GaGeSe (#166), temperature: 300, carriers: electrons, doping: 19 | r²SCAN | AMSET-calculated n-type mobility at room temperature along the axis with the second-highest mobility 1016 cm2/V·s | POP share of the total electron scattering rate at room temperature (pure crystal) 95 % | polar optical phonon scattering rate of electrons in the pure crystal at room temperature 12.8 per ps | AMSET carrier mobility at an n-type doping level of 10¹⁹ cm⁻³ and T = 300 K 537 cm2/V·s | electron conductivity σn at room temperature (10¹⁹ electrons/cm³, AMSET) 860 S/cm | maximum n-type power factor along the best axis at room temperature (AMSET) 8.9 μW/(cm K²)